hcp Ca(0001) surface [P63/mmc], t_film = 9.6 Å / HSE06 (remark: doubtful) / DOS within ~0.2 eV of E_F 1.154 states/eV per atom
MoTaNbAlC3 [Pm] / r2SCAN / E_f -0.29 eV/atom
V4NiGa [Cmmm] / PBEsol / cell volume per atom 12.6 Å³/atom
CrVO4-type PVO4 [Cmcm], neutral P vacancy, 36-atom cell / r2SCAN (remark: not the ground state) / calculated widest band gap in the vicinity of the Fermi level 0.693 eV / calculated highest occupied to lowest unoccupied eigenvalue gap 0.021 eV
ScNbGe(001) surface [I4/mmm], t_film = 7.4 Å / HSE12 / DOS within ~0.2 eV of E_F 0.289 states/eV per atom
RbCrVCl6(11-20) surface [P312], t_film = 6.2 Å / HSE06 / highest spin moment of any atom 3.524 μ_B
Hf2Ti2VSe10 [C2/m] / r2SCAN+D3(BJ) / E_f -1.28 eV/atom
Mg4CdZnO6 [C2/m], neutral Cd_Zn defect, 48-site supercell, all Δμ = 0 relative to the elemental phases / SevenNet-l3i5 (machine-learned potential) / energy of formation 0.74 eV